DFT results

Calculations on B on Si's site next to S on Si's site in diamond cubic Si (space group Fd-3m) (charge +1, C3v symmetry, local vibrational mode: the only one, 2-fold degenerate) with r2SCAN yield a ¹¹B→¹⁰B isotope shift of the harmonic frequency for the defect's B atom of 26.4 1/cm.

Calculations on interstitial H next to interstitial O in 4H-SiC (space group P63mc) (4H polytype, charge +1, Cs symmetry, local vibrational mode: the 3rd highest of 7, mainly a stretch of C-O) with r2SCAN yield an isotopic shift in harmonic frequency when the defect's ¹⁶O is replaced by ¹⁸O of -25.3 1/cm and a ¹²C→¹³C isotope shift of the harmonic frequency for one C atom 1.09 Å from the defect's H of -25.3 1/cm.

With r2SCAN, we obtain for a Si(Hf)-Si(Hf) pair in baddeleyite-type hafnium oxide (charge -2, C1 symmetry, local vibrational mode: the highest of 2, mainly a stretch of O-Si) (remark: its lab check passed, but had no case like this) an isotopic shift of the harmonic frequency on replacing both ²⁸Si atoms of the defect with ³⁰Si of -4.9 1/cm and a ¹⁶O → ¹⁸O isotope shift of the harmonic frequency for an O atom 1.66 Å from the defect Si atom of -34.4 1/cm.